First-principles data

PtCoFe2 (Pmm2)
functional: MACE-MPA-0 (machine-learned potential)
remark: doubtful: it relaxed to a cell whose proportions differ from the given one's by over 8%
bulk modulus: 191 GPa

HfZrO4 (P-4m2)
functional: revPBE
atomic volume: 12 A^3/atom

W6TlO18 (P6mm)
functional: PET-MAD-S 1.6 (machine-learned potential)
atomic volume: 14 A^3/atom

BaNa2NBr (P4/mmm), ε_biax = +3% in the (110) plane
functional: PBE+D3(BJ)
DOS within ~0.2 eV of E_F: 0.276 states/eV per atom

cobalt (Co) (Cmcm)
functional: DFT (LDA)
calculated bandgap: 0.0 eV
measured: Co (P63/mmc): band gap 0 eV (a metal, no gap)

hcp palladium (P63/mmc)
functional: WC+SOC
DOS within ~0.2 eV of E_F: 2.261 states/eV per atom

ZnHgMgTe3 (C2221)
functional: DFT-PBEsol
E_f: -0.4 eV per atom

PtIrSi2 (Pmn21)
functional: DFT-PBE
atomic volume: 15 A^3/atom

GST124 (GeSb2Te4), two-dimensional (2D) nanosheet
functional: DFT-r2SCAN
remark: doubtful
ionization energy: 5.2 eV

Cu2Ni2Co (R3m)
functional: DFT-PBEsol
unit-cell parameter a: 2.467 angstrom
cell length c: 30.50 angstrom
crystal density: 9.404 g/cc
⟨d_NN⟩: 2.446 angstrom
shortest Cu nearest-neighbour distance: 2.467 angstrom
largest Cu–ligand distance in the first coordination shell: 2.519 angstrom

SiTiN (Pmn21)
functional: DFT (LDA)
DOS within ~0.2 eV of E_F: 0.911 states/eV per atom
DOS spin polarization near E_F: -4.97 %
largest local spin magnetic moment μ_spin: 0.185 Bohr magnetons

glaserite K1.5Na0.5SO4, ε_biax = +2.4% in the (10-10) plane
functional: optB88-vdW
ΔE vs. the undeformed cell: 4.347 meV/atom
avg. in-plane stress (+ = tension): 1.885 GPa